DFT results

| crystal | system | functional | remark | result |
|---|---|---|---|---|
| amorphous HfO2 with 6.7 OH per 100 Å² of surface | reaction C8H11O2Si* + H* → C6H6 + C2H6O2Si* at a full inhibitor layer of trimethoxy(phenyl)silane (bound by SiPh(OMe)3 + H* → SiC8H11O2* + CH4O; 2.5 per nm²), 1.19 nm² supercell | transition-state theory on rev-vdW-DF2//r2SCAN+rVV10 | r2SCAN+rVV10 missed its lab check on layers' densities and losses; one patch of a glass that a learned potential made; other bonds change too; the loss may only thin the layer; with estimated vibrations | base-10 logarithm of the per-site net rate in s⁻¹ at 150 °C, assuming no competing reactions -7.2; base-10 logarithm of the per-site net rate in s⁻¹ at 250 °C, assuming no competing reactions -3.4; base-10 logarithm of the per-site net rate in s⁻¹ at 350 °C, assuming no competing reactions -0.7; base-10 logarithm of the per-site net rate in s⁻¹ at 450 °C, assuming no competing reactions 1.2 |
| amorphous SiO2 with 4.1 OH per nm² | reaction OH* + Si(OH)(OtBu)3 → C12H27O4Si* + H2O (Si(OH)(OtBu)3 = tris(tert-butoxy)(hydroxy)silane) at a full inhibitor layer of (dimethylamino)trimethylsilane (bound by SiMe3(NMe2) + H* → SiC3H9* + C2H7N; 2.8 per nm²), 1.45 nm² cell, gas at 10 Pa | transition-state theory on HSE06-D3(BJ)//r2SCAN+rVV10 | not checked against measurements; one patch of a glass that a learned potential made; the slab has a lower form; with estimated vibrations | base-10 logarithm of the per-site net rate in s⁻¹ at 150 °C, assuming no competing reactions -29.1; base-10 logarithm of the per-site net rate in s⁻¹ at 250 °C, assuming no competing reactions -24.1; base-10 logarithm of the per-site net rate in s⁻¹ at 350 °C, assuming no competing reactions -20.8 |
| bare W(110) | reaction [C4H9S]* + MoO2Br2 → Br* + [C4H9S]MoO2Br* at a full inhibitor layer of butanethiol (bound by BuSH → C4H9S* + ½ H2; 6.1 per nm²), less one molecule per cell,, 1.48 nm² cell, gas at 10 Pa | transition-state theory on r2SCAN+rVV10 | not checked against measurements; from a constrained structure, not a true saddle; the adsorbed precursor is ionized, so this holds only at about one per cell; the reference layer relaxed to a lower form; the top may be a constrained point on the way into the layer; with estimated vibrations | base-10 logarithm of the per-site net rate in s⁻¹ at 250 °C, assuming no competing reactions 3.1; base-10 logarithm of the per-site net rate in s⁻¹ at 400 °C, assuming no competing reactions 2.1; base-10 logarithm of the per-site net rate in s⁻¹ at 550 °C, assuming no competing reactions 1.6 |
| clean Cu(111) surface | reaction Ru(C6H6)(chd) → C12H13Ru* + H* (by C-H scission; Ru(C6H6)(chd) = (benzene)(1,3-cyclohexadiene)ruthenium), A = 0.88 nm², P = 10 Pa | transition-state theory on rev-vdW-DF2//r2SCAN+rVV10 | this method missed its lab check on sticking probabilities; assumes that the H is carried off | base-10 logarithm of the per-site net rate in s⁻¹ at 150 °C, assuming no competing reactions -2.7; base-10 logarithm of the per-site net rate in s⁻¹ at 250 °C, assuming no competing reactions -2.3; base-10 logarithm of the per-site net rate in s⁻¹ at 350 °C, assuming no competing reactions -2.0; base-10 logarithm of the per-site net rate in s⁻¹ at 450 °C, assuming no competing reactions -1.7 |
| clean Mo(110) surface | reaction [C12H28NSi]* + Mo(CO)6 → [C12H28NSi]Mo(CO)5* + CO at a full inhibitor layer of (dimethylamino)dimethyl(octyl)silane (bound by SiMe2(nOct)(NMe2) → SiC12H28N* + ½ H2; 2.6 per nm²), A = 1.54 nm², P = 10 Pa | transition-state theory on r2SCAN+rVV10 | not checked against measurements; from a constrained structure, not a true saddle; with estimated vibrations | base-10 logarithm of the per-site net rate in s⁻¹ at 150 °C, assuming no competing reactions -16.7; base-10 logarithm of the per-site net rate in s⁻¹ at 250 °C, assuming no competing reactions -14.2; base-10 logarithm of the per-site net rate in s⁻¹ at 350 °C, assuming no competing reactions -12.5 |
| clean Ru(0001) surface | reaction Ru(tmm)(CO)3 → Ru(tmm)(CO)3* (between the inhibitors; Ru(tmm)(CO)3 = tricarbonyl(trimethylenemethane)ruthenium) at a full inhibitor layer of (3-aminopropyl)triethoxysilane (bound by APTES → SiC9H22NO3* + ½ H2; 1.3 per nm²), A = 1.57 nm², P = 10 Pa | transition-state theory on optB88-vdW//r2SCAN+rVV10 | not checked against measurements; from a constrained structure, not a true saddle; the top may be a constrained point on the way into the layer; with estimated vibrations | base-10 logarithm of the per-site net rate in s⁻¹ at 150 °C, assuming no competing reactions 0.1; base-10 logarithm of the per-site net rate in s⁻¹ at 250 °C, assuming no competing reactions -0.3; base-10 logarithm of the per-site net rate in s⁻¹ at 350 °C, assuming no competing reactions -0.4 |
| pristine (100) surface of TiN | reaction RuO4 → RuO3* + O* at a full inhibitor layer of diethyl sulfide (bound by Et2S → C2H5S* + C2H5*; 2.2 per nm²), less one molecule per cell,, A = 1.78 nm², P = 10 Pa | transition-state theory on rev-vdW-DF2//r2SCAN+rVV10 | not checked against measurements; from a constrained structure, not a true saddle; no saddle was found; other bonds change too; with estimated vibrations | base-10 logarithm of the per-site net rate in s⁻¹ at 150 °C, assuming no competing reactions 4.3; base-10 logarithm of the per-site net rate in s⁻¹ at 250 °C, assuming no competing reactions 4.3; base-10 logarithm of the per-site net rate in s⁻¹ at 350 °C, assuming no competing reactions 4.2 |
| wurtzite CoO(0001) with 5.7 bridging OH per nm² (a model of cobalt's native oxide) | reaction [C4H9S]* + Ru(tmm)(CO)3 → [C4H9S]Ru(tmm)(CO)2* + CO (Ru(tmm)(CO)3 = tricarbonyl(trimethylenemethane)ruthenium) at a full inhibitor layer of butanethiol (bound by BuSH + OH* → C4H9S* + H2O; 5.7 per nm²), 1.40 nm² cell, gas at 10 Pa | transition-state theory on optB88-vdW//r2SCAN+rVV10 | not checked against measurements; from a constrained structure, not a true saddle; the final products' energy is unknown; this method nearly closes the oxide's gap; with estimated vibrations | base-10 logarithm of the per-site net rate in s⁻¹ at 150 °C, assuming no competing reactions -74.1; base-10 logarithm of the per-site net rate in s⁻¹ at 250 °C, assuming no competing reactions -60.0; base-10 logarithm of the per-site net rate in s⁻¹ at 350 °C, assuming no competing reactions -50.5 |
| bare cubic TaN(100), distorted | reaction aniline → NHPh* + H* (by N-H scission, with the H going to the surface's N), 1.54 nm² cell, gas at 10 Pa | transition-state theory on r2SCAN+rVV10 | this method missed its lab check on sticking probabilities; a structure isn't fully relaxed; the ideal slab's distortion is peculiar to this cell; the product can fall back, so it assumes a further step that takes 1 s; with estimated vibrations | base-10 logarithm of the per-site net rate in s⁻¹ at 150 °C, assuming no competing reactions -5.0; base-10 logarithm of the per-site net rate in s⁻¹ at 250 °C, assuming no competing reactions -3.9; base-10 logarithm of the per-site net rate in s⁻¹ at 350 °C, assuming no competing reactions -3.2; base-10 logarithm of the per-site net rate in s⁻¹ at 450 °C, assuming no competing reactions -2.7 |
| amorphous Si3N4 with surface densities of 4.3 NH2 and 4.3 NH per nm² | reaction [C8H17O3P]H* + HfCl4 → [C8H17O3P]HfCl3* + HCl at a full inhibitor layer of octylphosphonic acid (bound by OctPO3H2 + NH2* → PC8H18O3* + NH3; 4.3 per nm²), less one molecule per cell,, A = 1.16 nm², P = 10 Pa | transition-state theory on ωB97M-V//r2SCAN+rVV10 | not checked against measurements; a chelated product may be lower; from a constrained structure, not a true saddle; its edge-sharing tetrahedra may be unusually reactive; one patch of a glass that a learned potential made; the reference layer relaxed to a lower form; the separated products may be too high; the slab has a lower form; the top may be a constrained point on the way into the layer; with estimated vibrations | base-10 logarithm of the per-site net rate in s⁻¹ at 150 °C, assuming no competing reactions 1.3; base-10 logarithm of the per-site net rate in s⁻¹ at 250 °C, assuming no competing reactions 0.9; base-10 logarithm of the per-site net rate in s⁻¹ at 350 °C, assuming no competing reactions 0.7 |
| amorphous MoO3 with 4.1 OH per nm² (a model of molybdenum's native oxide) | reaction O-H* + Ru(EtCp)2 → O-Ru(EtCp)* + EtCpH (Ru(EtCp)2 = bis(ethylcyclopentadienyl)ruthenium) at a full inhibitor layer of (dimethylamino)trimethylsilane (bound by SiMe3(NMe2) + H* → SiC3H9* + C2H7N; 2.7 per nm²), less one molecule per cell,, 1.46 nm² cell, gas at 10 Pa | transition-state theory on HSE06-D3(BJ)//r2SCAN+rVV10 | not checked against measurements; a lower path may exist; from a constrained structure, not a true saddle; one patch of a glass that a learned potential made; with estimated vibrations | base-10 logarithm of the per-site net rate in s⁻¹ at 150 °C, assuming no competing reactions -23.5; base-10 logarithm of the per-site net rate in s⁻¹ at 250 °C, assuming no competing reactions -19.2; base-10 logarithm of the per-site net rate in s⁻¹ at 350 °C, assuming no competing reactions -16.3 |